{"compound": "As6S5", "space_group": "P1", "method": "r²SCAN+rVV10", "density [g/cc]": 3.58, "E_compound − E_competing phases [meV atom⁻¹]": 29, "atomisation energy per atom [eV per atom]": 3.19}
{"compound": "Al3AgAsPS2", "space_group": "Pmc2_1", "method": "a search for surface states (r²SCAN)", "computed total extent of surface states into the band gap [eV]": 0.00, "computed in-gap extent of occupied surface states above the bulk VBM [eV]": 0.00}
{"compound": "Au2Al3Bi", "space_group": "R-3m", "method": "DFT (r2SCAN)", "V/N [Å³ per atom]": 21.2}
{"compound": "(13-3)-oriented Ta7Na3N12 surface", "space_group": "C2/m", "method": "DFT (r2SCAN)", "workfunction [eV]": 3.04}